DFT results

| Compound | Case | Theory | Remark | Electrostatic potential offset of layer 2 relative to layer 1 (averaged over each layer's atoms, layers labelled from the bottom) [mV] | Electrostatic potential offset of layer 3 relative to layer 2 (averaged over each layer's atoms, layers labelled from the bottom) [mV] | Electrostatic potential offset of layer 4 relative to layer 3 (averaged over each layer's atoms, layers labelled from the bottom) [mV] | Electrostatic potential offset of layer 5 relative to layer 4 (averaged over each layer's atoms, layers labelled from the bottom) [mV] |
|---|---|---|---|---|---|---|---|
| a 5-layer stack of WSe2 in AbA CaC BcB CbC BaB stacking | sites lettered from the bottom, anions in capitals | rev-vdW-DF2 | not checked against measurements | 62.0 | 52.5 | -0.1 | -61.1 |